Simulation summary

- TiSi2(010) (Cmcm)/fcc Al(100), fit 2: r²SCAN+rVV10 work of separation 2.62 J/m², shortest distance across 2.59 Å, contact potential -0.606 eV
- Fd-3m TiW(110) [bcc (110)] on Pm-3m ErMg(110), fit 3: r²SCAN+rVV10 work of separation 2.94 J/m², shortest distance across 2.88 Å, contact potential 0.885 eV